DFT results

PET-MAD-S 1.6 (machine-learned potential) gives Mg2BVO6 [R3] (-3% uniaxial strain along [11-20]) an energy relative to the unstrained cell of 7.080 meV/atom and a uniaxial stress, positive in tension of -8.076 GPa. PET-MAD-S 1.6 (machine-learned potential) predicts that VW3 [Cmmm] (+1% biaxial strain in the (001) plane) has an energy relative to the unstrained cell of 3.825 meV/atom and a mean in-plane stress, positive in tension of 3.964 GPa. PET-OMat-S (machine-learned potential) predicts that Na2CaNI [P4/mmm] (-1.5% uniaxial strain along [100]) has an energy relative to the unstrained cell of 0.781 meV/atom and a uniaxial stress, positive in tension of -0.719 GPa. PBEsol predicts that Ba2ZnWO6 [Fm-3m] (+2.4% uniaxial strain along [110], other dimensions held) has an energy relative to the unstrained cell of 4.937 meV/atom and a uniaxial stress, positive in tension of 5.222 GPa. MACE-MPA-0 (machine-learned potential) gives CrFeO3 [R-3] (-2.4% uniaxial strain along [0001]) an energy relative to the unstrained cell of 2.654 meV/atom and a uniaxial stress, positive in tension of -3.414 GPa. rigid-ion Morse (force field) gives ordered SrZr0.5Ti0.5O3 [I4/m] (+3% biaxial strain in the (110) plane, other dimensions held) an energy relative to the unstrained cell of 25.72 meV/atom and a mean in-plane stress, positive in tension of 9.552 GPa. AM05 predicts that Ga2AlAs3 [Imm2] (+4.5% biaxial strain in the (001) plane) has an energy relative to the unstrained cell of 29.22 meV/atom and a mean in-plane stress, positive in tension of 4.343 GPa. PBE predicts that mohite (Cu2SnS3) (-2% biaxial strain in the (001) plane) has an energy relative to the unstrained cell of 6.965 meV/atom and a mean in-plane stress, positive in tension of -2.627 GPa. GFN1-xTB (tight binding) gives In7AlN8 [Pm] (+1% biaxial strain in the (001) plane) an energy relative to the unstrained cell of 1.438 meV/atom and a mean in-plane stress, positive in tension of 1.354 GPa. SevenNet-0 (machine-learned potential) predicts that LiNiO2 [P4/mmm] (+1.5% biaxial strain in the (110) plane) has an energy relative to the unstrained cell of 3.063 meV/atom and a mean in-plane stress, positive in tension of 3.839 GPa. SevenNet-l3i5 (machine-learned potential) predicts that Pd2NiGe2Si [P-4m2] (-3.6% biaxial strain in the (001) plane, other dimensions held) has an energy relative to the unstrained cell of 46.21 meV/atom and a mean in-plane stress, positive in tension of -14.85 GPa. PBEsol predicts that NiWNb2Mo4 [P4/mmm] (+1.5% biaxial strain in the (001) plane) (remark: doubtful: it includes the strain energy of another functional's geometry) has an energy relative to the unstrained cell of 18.64 meV/atom. r²SCAN predicts that zinc-blende GaN [F-43m] (+1% biaxial strain in the (001) plane) has an energy relative to the unstrained cell of 1.889 meV/atom and a mean in-plane stress, positive in tension of 2.636 GPa. MACE-MPA-0+D3(BJ) (machine-learned potential) gives CuI [P3m1] (+2% biaxial strain in the (0001) plane) an energy relative to the unstrained cell of 4.476 meV/atom and a mean in-plane stress, positive in tension of 1.345 GPa. PET-MAD-S 1.6 (machine-learned potential) gives spinel CdIn2O4 [Fd-3m] (+0.8% biaxial strain in the (001) plane) an energy relative to the unstrained cell of 0.696 meV/atom and a mean in-plane stress, positive in tension of 0.996 GPa. PET-OMat-S (machine-learned potential) predicts that L12 AgPt3 [Pm-3m] (-3% uniaxial strain along [001]) has an energy relative to the unstrained cell of 3.950 meV/atom and a uniaxial stress, positive in tension of -2.549 GPa. SevenNet-l3i5+D3(BJ) (machine-learned potential) predicts that ordered Si2.5Ge0.5N4 [Pm] (+0.75% biaxial strain in the (001) plane) has an energy relative to the unstrained cell of 1.481 meV/atom and a mean in-plane stress, positive in tension of 2.946 GPa. PBE gives Ti5SiN8 [I-4] (+1% uniaxial strain along [100]) an energy relative to the unstrained cell of 0.237 meV/atom and a uniaxial stress, positive in tension of 0.623 GPa. MACE-MPA-0 (machine-learned potential) predicts that KYAg8 [C2/m] (-1.5% biaxial strain in the (001) plane) has an energy relative to the unstrained cell of 1.619 meV/atom and a mean in-plane stress, positive in tension of -0.705 GPa. MACE-MPA-0+D3(BJ) (machine-learned potential) gives Sn3GeSi2N8 [Imm2] (+1.12% shear strain between [001] and [010]) an energy relative to the unstrained cell of 0.608 meV/atom and a shear stress of 1.582 GPa. rev-vdW-DF2 predicts that Rb2CdHfSe4 [P-6m2] (+1.5% biaxial strain in the (0001) plane, other dimensions held) has an energy relative to the unstrained cell of 3.535 meV/atom and a mean in-plane stress, positive in tension of 1.036 GPa. LDA gives ordered In0.75Ga0.25Te0.5Se0.5 [P3m1] (-0.5% uniaxial strain along [1-100]) an energy relative to the unstrained cell of 0.124 meV/atom and a uniaxial stress, positive in tension of -0.282 GPa. MACE-MPA-0 (machine-learned potential) predicts that CoNi3Si8 [Cmmm] (+4.5% shear strain between [100] and [001]) has an energy relative to the unstrained cell of 3.500 meV/atom and a shear stress of 1.884 GPa. CHGNet 0.3.0 (machine-learned potential) predicts that Ti3NbN4 [I4/mmm] (+1% biaxial strain in the (110) plane, other dimensions held) has an energy relative to the unstrained cell of 3.136 meV/atom and a mean in-plane stress, positive in tension of 5.118 GPa.